Calculated properties

Crystal; Symmetry; Case; Theory; Remark; Result
wurtzite aluminum nitride; P6₃mc, No. 186; Hf replacing Al adjacent to Mg replacing Al, charge -1, spin 1/2, about Cs symmetry, nucleus: N with 3 Al at 1.87 to 1.89 Å and 1 Hf at 2.12 Å, 2.12 Å from the atom with the most spin; HSE06 hybrid DFT; rough, as it's sensitive to the k-mesh; "a_iso(¹⁴N) 5.88 MHz; ¹⁴N dipolar HFCC A_dip (A∥ = A_iso + 2A_dip) 1.27 MHz"
wurtzite gallium nitride; P6₃mc, No. 186; Ca replacing Ga adjacent to Zn replacing Ga, charge -1, spin 1/2, about Cs symmetry, nucleus: N with 4 Ga at 1.93 to 1.96 Å, 2.9 Å from the atom with the most spin, mean of 2 alike; PBEsol on HSE06 geometries; -; "a_iso(¹⁴N) 2.00 MHz; ¹⁴N dipolar HFCC A_dip (A∥ = A_iso + 2A_dip) 2.46 MHz; ¹⁴N NQCC 0.26 MHz; ∫(ρ↑ − ρ↓) dV over the atom's Voronoi cell 0.045 electrons"